First-principles data

At the r2SCAN meta-GGA level, an O atom (bonded to 2 In and 2 Ga; 3.26 Å from the defect) at interstitial H (charge -1; as a hydroxyl; nearest metals Ga at 2.3 Å, In at 2.8 Å, In at 2.9 Å, In at 3.2 Å and In at 3.3 Å) in amorphous-phase InGaZnO4 (remark: such values missed their lab check; a learned potential made the glass; it may ionize in a larger cell; metals trap two of the electrons, and in HSE06 such forms are almost never as stable as charge +1) shows a ¹⁷O NMR quadrupolar coupling parameter C_Q of 2.41 MHz and a quadrupolar asymmetry parameter ηQ of 0.85.